DFT results

β-Si3N4(0001) with 6.0 NH2 and 6.0 NH per nm², Ti atom (in C4H14N3Ti; bonded to 3 N, and to N of the surface) of the adsorbed product of the step N-Ti(NMe2)3* + NH3 → N-Ti(NH2)(NMe2)2* + HNMe2 (earlier: Ti(NMe2)4 binds at N-H and loses NMe2 as HNMe2), coverage 0.67 per nm² | r2SCAN ΔSCF on r2SCAN+rVV10 geometries (remark: not checked against measurements; the product may have lower forms; less sure for a transition metal in a compound) | initial-state part of the Ti 2p3/2 shift (relative to Ti bonded to 4 N in gaseous Ti(NMe2)4) 0.16 eV
bare (110)-oriented surface of rutile-structured TiO2, surface Ti atom (bonded to 5 O, and to N of the adsorbate; 1.1 Å below the adsorbate-free surface's top heavy atom) beside the adsorbed product of the step Hf(NMe2)4 → Hf(NMe2)3* + NMe2*, coverage 0.87 per nm² | r2SCAN ΔSCF on r2SCAN+rVV10 geometries (remark: its lab check passed, but had no case like this; the product may have lower forms; less sure for a transition metal in a compound) | initial-state contribution to the Ti 2p3/2 core-level shift relative to the substrate peak 0.16 eV